Computed values

Task: estimate the hybrid DFT (HSE06) result for HfS$_{4}$Zr$_{7}$ [C2/m] (close dopant pair) (remark: doubtful: it includes the strain energy of another functional's geometry).
Answer: pair interaction energy (negative = attractive) 0.007 eV